Simulation summary

crichtonite-type BaMn3Ti18O38 by r2SCAN+U → energy to create one oxygen vacancy on a crystal facet 4.77 eV
Nd12ScMg45 [R3m] by r2SCAN (remark: 4f moments left out) → net magnetization 0.00 μ_B/atom
CuHgBe2GaTe5 [No. 20] by HSE06 → computed band gap 1.44 eV
MoGaGe [No. 153] by r2SCAN → bulk elastic modulus 175 GPa
Zr2TiAl3 [No. 166] by r2SCAN → ρ_calc 4.69 g/cc, formation energy with respect to competing phases 10 meV atom⁻¹, energy of cohesion 4.97 eV atom⁻¹, electronic density of states at the Fermi level N(EF) 0.73 per eV per atom
MgCd2Se3 [No. 36] by r2SCAN+rVV10 → formation energy per atom -0.97 eV atom⁻¹
LiBeSb [No. 186] by HSE06 → computed band gap 1.33 eV
Heusler ScPd2Sn [Fm-3m], (111) surface by r2SCAN → workfunction 4.65 eV
CsK2Bi2Ta3O12 [No. 166] by r2SCAN → formation energy per atom -2.40 eV atom⁻¹
Hf2Ti2Nb2CdB10O2 [No. 187] by r2SCAN → bulk elastic modulus 162 GPa
Nb2CuZn2Al [No. 12] by r2SCAN → formation energy per atom -0.29 eV atom⁻¹
MnO(SO4) [No. 15] by r2SCAN+U+rVV10 → volume per atom 10.9 Å3/atom
Cd8TeS15 [No. 146] by r2SCAN+rVV10 → formation energy per atom -0.48 eV atom⁻¹
Sc2ZrIrPt2Sb3 [No. 44] by the study of doping limits (r2SCAN, against HSE06's band edges) → VBM-referenced Fermi energy at the hole-doping limit -0.52 eV, n-type doping limit (E_CBM − EF) 0.22 eV
Mg3NiGa3 [No. 12], (20-1) surface plane by RPBE → RPBE Ead(OH) -0.87 eV, RPBE adsorption energy of Cl -1.51 eV, RPBE ΔΔE_ads (Cl − OH) -0.64 eV
KSr2(CN2)2 [No. 156] by r2SCAN+rVV10 → ρ_calc 2.44 g/cc, formation energy with respect to competing phases 144 meV atom⁻¹, energy of cohesion 5.14 eV atom⁻¹, electronic density of states at the Fermi level N(EF) 0.10 per eV per atom
CuAu-ordered GaAlAs2 [No. 115], (112) surface plane by r2SCAN → ionisation energy 5.40 eV
potassium dimolybdate (K2Mo2O7) [No. 12] by r2SCAN → stabilization energy due to electron self-trapping 0.63 eV, electron polaron level depth (E_CBM − ε_pol) 1.53 eV, Mo-centered electron polaron level depth 1.53 eV
Ge3Si2 [No. 92] by r2SCAN+rVV10 → net magnetization 0.00 μ_B/atom
CaCo7Si3 [P4/nmm] by r2SCAN (remark: the magnetic order is undecided) → largest site-resolved magnetic moment 1.91 μB, saturation magnetisation μ_0M_s 0.74 T, modulus of the electron spin polarization P(EF) 1 %, energy of the lowest non-ferromagnetic order relative to the ferromagnetic state 0.0 meV per magnetic atom
Hf9W4Se [No. 194] by r2SCAN → volume per atom 20.3 Å3/atom
ScHfW3C5 [No. 156] by r2SCAN → ρ_calc 12.63 g/cc, formation energy with respect to competing phases 29 meV atom⁻¹, energy of cohesion 7.69 eV atom⁻¹, electronic density of states at the Fermi level N(EF) 0.36 per eV per atom
Ru8H [No. 2] by r2SCAN → volume per atom 12.4 Å3/atom
BiSnI5 [No. 12], H interstitial by the study of a defect (r2SCAN+rVV10, against HSE06's band edges) → mid-gap defect formation energy in the most favourable chemical-potential limit 1.87 eV, formation energy of H_i⁺ at the VBM 0.75 eV